Simulation summary

(101)-oriented α-cristobalite SiO<sub>2</sub> with 4.9 × 10¹⁴ surface F atoms/cm², C atom (bonded to 3 H and C; C-C 1.52 Å) of intact adsorbed Hf(NEtMe)4, coverage = 0.61/nm2; r²SCAN+rVV10; carbon–hydrogen bond length: 1.09 Å; z coordinate relative to the highest non-hydrogen atom of the slab without adsorbate: 1.0 Å
baddeleyite (ZrO<sub>2</sub>), H at an interstitial site next to a Cl substitutional on O, charge -1, at a 3-fold site of O, C1 symmetry, local vibrational mode: the highest of 3; PBEsol at r²SCAN's lattice; harmonic mode frequency ω (72-site supercell, Brillouin zone sampled at one point): 1487 1/cm
rutile SnO<sub>2</sub>, C substitutional on O, charge state +4, C relaxed off-center, resembling an interstitial–vacancy pair; r²SCAN + T-matrix (remark: not checked against measurements; the defect's scattering is probably a little low; a charged defect's resonance can depend on the cell's size); first (lowest) phonon-scattering resonance frequency, from phase shifts, whether sharp or broad: 2.0 THz
CH2NCH adsorbed on Al-terminated Ni2Al3(10-11); rev-vdW-DF2; closest C(ads)–Al(surf) contact: 2.01 Å; closest N(ads)–Al(surf) contact: 1.97 Å; length of the longest C-H bond within the adsorbed species: 1.11 Å; length of the longest C-N bond within the adsorbed species: 1.44 Å